First-principles data

When a nanosheet of InGaTe2 is calculated with DFT-LDA, the average in-plane Young's modulus Y2D is 50.34 N/m.

We ran PET-OMAD-S (machine-learned potential) on tetragonal MoRu [P4/mmm, No. 123] and found that its atomic volume is 14.3 Å^3/atom.